First-principles data

Compound; System; Method; Remark; Result
C(CHC)CHCHCHCHCH ring adsorbed on Ru(0001); -; optB88-vdW//rev-vdW-DF2; the same calculation in rev-vdW-DF2 missed its lab check; formation energy relative to CH4(g) and H2(g) 6.14 eV
BH2 on Mo(110); -; r2SCAN+rVV10//rev-vdW-DF2; the same calculation in rev-vdW-DF2 missed its lab check; formation energy relative to BH3(g) and H2(g) -2.66 eV
near-interfacial germanium vacancy in a SiO2/Si0.75Ge0.25 heterostructure ((001) orientation, Si0.75Ge0.25 strained to match Si); 7.7 Å into the Si0.75Ge0.25 from interface 1, at a site bonded to 1 Ge + 3 Si, Fermi level at the VBM of Si0.75Ge0.25, against Ge; DFT-r2SCAN; "one site in one model; not checked against measurements"; "ΔH_f (q = +1) 3.80 eV; ΔH_f (q = 0) 3.65 eV"
F on O's site in amorphous In-Zn oxide (In:Zn = 1:5); at an O site originally bonded to Zn at 1.98 Å, In at 2.09 Å, In at 2.10 Å, Fermi level at the conduction band minimum, against ½F2 and ½O2; DFT-HSE06; "a learned potential made the glass; not checked against measurements; one site in one model"; charged-state formation energy (q = +1) -1.64 eV